{"compound": "Cr4Cu2CN", "space_group": "Pmm2", "system": "+1.5% [001] uniaxial strain", "method": "GGA-PBEsol", "remark": "doubtful", "magnetic moment per atom [μB/atom]": 0.0}
{"compound": "Gd3NbO7", "space_group": "C222_1", "method": "GGA-PBEsol", "magnetic moment per atom [μB/atom]": 1.9}
{"compound": "Co4Ni3Ga", "space_group": "I4/mmm", "system": "(001) in-plane biaxial strain of -1%", "method": "r2SCAN meta-GGA", "magnetic moment per atom [μB/atom]": 1.1}
{"compound": "Gd2TaNbO8", "space_group": "P2", "method": "TASK", "magnetic moment per atom [μB/atom]": 1.2}